First-principles data

tetragonal SrCsF3 (P4/mbm), neutral interstitial cesium, 30-atom cell, from the pure elements / GGA-PBEsol / defect formation energy 3.95 eV
(11-20) trigonal Rh2SrO6 surface (P-31m), 10.4 Å film / r²SCAN / electron affinity 5.70 eV
(1 1 0) cubic KCsSiH6 surface (F-43m), 11.4 Å film / LDA / electron affinity 2.46 eV
AgInTe2 (Pna21), (010) surface, 13.6 Å film / HSE06 / computed band gap 1.64 eV [measured: bulk AgInTe2 (I-42d): band gap 0.99 eV (300 K, indirect, absorption)]
BaCa3Se4 (P4/mmm), (110) surface, 6.1 Å film / HSEsol / electron affinity 1.90 eV
monoclinic InMg7 (C2/m), neutral indium antisite on the magnesium site (next to 12 Mg), 32-atom cell / r²SCAN / density of states within about 0.4 eV of the Fermi level 0.388 states/eV per atom
(1 1 0) tetragonal SnCu2LaSb surface (P4/nmm), 8.8 Å film / r²SCAN (remark: doubtful: the cells may differ in a second way, such as a distortion that only some of them made, so their differences needn't come from the stated change) / surface energy 0.87 J/m²
1T-PtTe2, iron substituting for platinum, 1 in 9 / r²SCAN / substitution energy 1.28 eV
rhombohedral AlInAsSb (R3m), cadmium substituting for indium (next to 1 As and 3 Sb), 1 in 8 / r²SCAN (remark: doubtful: the moment doesn't fit the electron count, so bands are partly filled on this k-mesh) / net spin moment of the cell 0.564 μB / largest spin moment on one atom 0.068 μB
monoclinic Ga2S3 (Cc) / HSE06 / onset of strong absorption (10 per μm) 4.396 eV / reflectance at 589 nm 16.60 % / refractive index at 589 nm 2.375 / extinction coefficient at 589 nm 0.000 / refractive index at 193 nm 2.717 / extinction coefficient at 193 nm 1.492
(0 1 0) monoclinic RuTaTi4 surface (C2/m), 11.1 Å film / r²SCAN+SOC / work function 4.45 eV
(10-10) trigonal Cd2MgSe3 surface (P-3m1), 10.3 Å film / HSE06 / computed smallest direct gap 1.244 eV
Y3Sc5N8 (C2/m), As substituting for N (site 1 of 4), 1 in 16 / HISS / computed widest gap near the Fermi level 1.128 eV / computed gap between filled and empty levels 1.128 eV
tetragonal CuTlSe (P4/nmm), two-dimensional crystal, 1 layer / HSE06 / electron affinity 2.08 eV
C15 Mo2Zr (Fd-3m), hafnium substituting for zirconium, 1 in 8 / r²SCAN / density of states within about 0.4 eV of the Fermi level 0.568 states/eV per atom
(11-20) trigonal SnPb2STe2 surface (P3m1), 6.6 Å film / MS1 (remark: doubtful: it includes the strain energy of another functional's geometry) / surface energy 0.34 J/m²
hexagonal Co3Ru7 (P-6m2), gallium substituting for cobalt (site 2 of 2), 16.7% Ga / GGA-PBEsol / density of states within about 0.4 eV of the Fermi level 0.969 states/eV per atom / spin polarisation near the Fermi level -4.18 % / net spin moment of the cell 5.585 μB / largest spin moment on one atom 1.210 μB
(0 1 0) orthorhombic Au2CoLa5 surface (Pbam), 6.2 Å film / r²SCAN+rVV10 / work function 3.09 eV
(1 0 0) monoclinic PtTa5 surface (C2/m), 9.6 Å film / r²SCAN / surface energy 3.61 J/m²
tetragonal FeCuSe2 (P-42m), cadmium substituting for copper (6-fold site), 1 in 8 / HSE06 (remark: doubtful: a hybrid seldom loses a moment, so this one has probably kept a false state from its start) / computed widest gap near the Fermi level 1.162 eV / computed gap between filled and empty levels 0.000 eV / net spin moment of the cell 0.000 μB / largest spin moment on one atom 3.633 μB
Zr2Ti2BiSb (I4mm), (100) surface, 6.0 Å film / GGA-PBEsol / surface energy 1.72 J/m²
tetragonal W12V13Ti2 (I4/mmm), close pair / HISS (remark: doubtful: it includes the strain energy of another functional's geometry) / interaction energy of the pair (negative for attraction) -0.077 eV
tetragonal AgAuMn (I4mm) / r²SCAN / density of states within about 0.2 eV of the Fermi level 0.295 states/eV per atom / mean Fermi velocity 8.620 10⁵ m/s / spin polarisation near the Fermi level -11.28 % / largest spin moment on one atom 4.067 μB
(1 0 0) orthorhombic PtSnO4 surface (Cmmm), 6.5 Å film / r²SCAN / surface energy 1.47 J/m²